First-principles data

crystal & space group & system & functional & remark & result \\
\hline
Na$_3$Fe$_3$TeO$_8$ & C2/m & - & r²SCAN & - & largest on-site spin moment 3.960 μB \\
TaAl & R$\bar{3}$m & - & LDA & - & density of states within about 0.2 eV of the Fermi energy 0.617 states/eV per atom; average Fermi velocity 5.019 10⁵ m/s \\
SnCdSe$_2$ & - & ultrathin sheet, uniaxial strain ε$_{xx}$ = +3%, x ∥ shortest lattice vector & PBEsol & doubtful & electron affinity (EA) 4.27 eV \\
Mg$_2$HgSeTe$_2$ & I$\bar{4}$m2 & - & PBEsol+D3 & - & C13 39.16 GPa; C33 42.08 GPa; C44 14.69 GPa; ν (Hill average) 0.386; longitudinal wave velocity of the polycrystalline aggregate 3.303 km s⁻¹; S-wave velocity of the polycrystalline material 1.421 km s⁻¹ \\
W2CoGa & Fm-3m & - & PET-OMat-S (machine-learned potential) & without LO-TO splitting & ω$_{max}$(Γ) 226 1/cm \\
MgSnN2 & P-6m2 & - & PBE+D3(BJ) & doubtful & density of states within about 0.2 eV of the Fermi energy 0.050 states/eV per atom \\
Ga$_2$BAl$_3$N$_6$ & P31m & -2% biaxial strain parallel to (0001) & PET-OMAD-S (machine-learned potential) & - & E$_{strained}$ − E$_{unstrained}$ 12.76 meV per atom; mean in-plane stress σ$_∥$ (positive = tensile) -10.75 GPa \\
YGaS$_2$H$_2$ & Pmm2 & - & PBEsol & - & ΔE$_f$ -0.66 eV per atom \\